Simulation summary

According to r2SCAN, Ga₃ZnSc₆ in P2₁/m has a formation energy of -0.5 eV per atom.

At the r²SCAN+U level, PtFeO₂ in R-3m shows a formation energy of -1.1 eV per atom.

At the r²SCAN+rVV10 level, NaRbSe₃ in Cmc2₁ shows a formation energy of -0.9 eV per atom.

At the r2SCAN level, Au₃PdSc₄ in Pmmm shows a formation energy of -0.9 eV per atom.

At the r²SCAN+rVV10 level, RbAgCrTe3 in P21/m shows a formation energy of -0.6 eV per atom.

According to r²SCAN+rVV10, Ta₂Te₃S in P-6m2 has a formation energy of -0.6 eV per atom.

According to r²SCAN+rVV10, Tl₃Na₃GeI₈ in R-3m has a formation energy of -0.9 eV per atom.

At the r2SCAN level, Sn₂Ag₅Sr in Immm shows a formation energy of -0.2 eV per atom.

At the r²SCAN+rVV10 level, C₂₀H₁₄SSe in P-1 shows a formation energy of 0.0 eV per atom.

According to r2SCAN, CrCuSrSe₃ in Cmcm has a formation energy of -1.1 eV per atom.

According to r²SCAN+rVV10, CuTl₂GeCl₅ in Cmc2₁ has a formation energy of -1.0 eV per atom.

According to r2SCAN, PdIr5S8 in F-43m has a formation energy of -0.4 eV per atom.